formula & system & theory & remark & permeation energy barrier ΔE$_{perm}$ (top of the easiest pathway through the glass, with the free gas as zero), median value for 5 cells [eV] & median migration energy E$_{m}$ of 5 model cells (deepest site to the peak of the lowest-barrier path across the glass) [eV] \\
\hline
densified vitreous SiO$_{2}$ & one NO molecule & rev-vdW-DF2 on r2SCAN+rVV10 geometries & not checked against measurements; the glass is a bond-switching model; the search can miss sites where the gas takes an electron or reacts; in some cells a lower path may be missing & 1.64 & 1.71 \\